{"compound": "amorphous SiO2 film surface with an areal OH density of 4.1/nm²", "system": "reaction O-[C3H9Si]* + ZrCl4 → O-ZrCl3* + [C3H9Si]Cl at a full inhibitor layer of (dimethylamino)trimethylsilane (bound by SiMe3(NMe2) + H* → SiC3H9* + C2H7N; 2.8 per nm²), less one molecule per cell,, 1.45 nm² cell", "method": "ωB97M-V//r2SCAN+rVV10", "remark": "not checked against measurements; one patch of a glass that a learned potential made; the slab has a lower form", "apparent barrier (transition state vs. separated reactants) [eV]": 0.45, "Ea from the adsorbed state [eV]": 1.50, "final-state energy with products adsorbed, relative to reactants at infinite separation [eV]": -0.93, "overall reaction energy, separated reactants to separated products [eV]": -0.29}